crystal & symmetry & system & method & calculated E$_{gap}$ [eV] \\
\hline
AlGa$_{3}$Te$_{3}$Se & Cm, No. 8 & (001) plane strained biaxially by +1% & optB88-vdW & 0.7 \\
Sc-Pd-Ag compound Sc$_{2}$Pd$_{3}$Ag & P4mm, No. 99 & (001) plane strained biaxially by +2% & HLE17 & 0.0 \\
Ga$_{3}$AlBP$_{5}$ & R3m, No. 160 & - & DFT-LDA & 0.8 \\
YAgSe$_{2}$ (yttrium silver selenide) & C2/m, No. 12 & ε$_{biax}$ = +3% in the (100) plane, all other strains zero & DFT-LDA & 1.5 \\
C16H10ZnN4O2 & P-1 & -1.2% uniaxial strain along [100] & HSE06+D3 & 3.5 \\
MoFeIr2 & P4/mmm & -1.2% uniaxial strain along [001] & r²SCAN & 0.0 \\
Sr$_{4}$Zr$_{3}$TiO$_{12}$ (strontium zirconium titanium oxide) & P4/mmm, No. 123 & pressurized to 2 GPa & DFT-LDA & 1.8 \\
Na$_{4}$HgP$_{2}$ (sodium mercury phosphide) & R$\bar{3}$m, No. 166 & +1.5% [0001] uniaxial strain, lateral dimensions fixed & r²SCAN & 1.2 \\
Cs$_{2}$PbF$_{2}$Br$_{4}$ & C2/m, No. 12 & in the Cs$_{2}$SnF$_{2}$Br$_{4}$ lattice & HSE & 2.4 \\
tetragonal FeMoO4Cl & #129 & - & HSE & 3.5 \\
BaTiH4 & R-3m & - & r²SCAN & 0.0 \\
Zr$_{5}$S$_{4}$ (zirconium sulfide) & I4/m, No. 87 & (001) plane strained biaxially by +1.5% & HSE & 0.0 \\
La$_{2}$Pt$_{2}$O$_{7}$ (lanthanum platinum oxide) & Fd$\bar{3}$m, No. 227 & - & HISS & 3.5 \\
Rb$_{4}$KNaAs$_{2}$ (rubidium potassium sodium arsenide) & P$\bar{6}$m2, No. 187 & - & HSE & 0.4 \\
Ca$_{4}$SiGe$_{3}$ & Cm, No. 8 & in the Sr$_{4}$SiGe$_{3}$ lattice & HSE & 0.0 \\
Ba$_{2}$NbSnO$_{6}$ (barium niobium tin oxide) & P4/mmm, No. 123 & - & GGA-PBEsol & 0.0 \\
Cr-Pt-Zn compound CrPt$_{12}$Zn$_{3}$ & P4/mmm, No. 123 & ε$_{biax}$ = -1.5% in the (001) plane, all other strains zero & LDA (VWN) & 0.0 \\
SrAgAs (strontium silver arsenide) & Immm, No. 71 & - & HSE & 0.2 \\
Cs$_{2}$SiH$_{6}$ & Fm$\bar{3}$m, No. 225 & [001] axis strained uniaxially by +1% & GGA-PBEsol & 2.3 \\
BiGaAs2 & R3m & - & r2SCAN+rVV10 & 0.0 \\
AlGa$_{3}$N$_{2}$As$_{2}$ & R3m, No. 160 & - & HSE & 0.0 \\
double perovskite Ba2CdWO6 & - & - & HSE06@PBE & 4.8 \\
Ga$_{2}$Al$_{3}$NP$_{4}$ & R3m, No. 160 & - & evGW0@r2SCAN & 1.3 \\
SrCaNi2Al6 & Amm2 & - & HSE & 0.0 \\